Calculated properties

D022 hafnium trialuminide in No. 139 by r2SCAN meta-GGA => plasma energy in r2SCAN 5.01 eV, resistivity at 300 K of a square wire 8 nm wide in r2SCAN 27.4 μΩ cm, phonon-limited resistivity at 77 K by Ziman's formula 1.05 μΩ cm, rise of the phonon-limited resistivity with temperature at 300 K in r2SCAN 0.393 % per K, Drude lifetime of the electrons at 300 K in r2SCAN 20.6 fs, ratio of the highest to the lowest resistivity by direction in r2SCAN 1.09